crystal & symmetry & functional & result \\
\hline
Sr2RhIrO6 & C2/m & r²SCAN & magnetisation 0.19 T; spin polarisation at Fermi level -88 % \\
Au2RhFe & P4mm & r²SCAN & permittivity at 633 nm (ε1) -8.0; permittivity at 633 nm (ε2) 23 \\
KC3O5N4H & P-1 & r²SCAN & electrons per atom (filled shells, K 3p) 6.0; band centre from the valence band top (filled shells, K 3p) -11.17 eV; electrons per atom (filled shells, C 2p) 2.3; band centre from the valence band top (filled shells, C 2p) -5.38 eV; electrons per atom (filled shells, O 2p) 4.4; band centre from the valence band top (filled shells, O 2p) -3.36 eV \\
Sc3Mg2Al & P4/mmm & r²SCAN & interband ε2 (0.5 eV) 50; interband ε2 (0.75 eV) 26; interband ε2 (1 eV) 30; interband ε2 (1.25 eV) 35; interband ε2 (1.5 eV) 26; interband ε2 (2 eV) 19 \\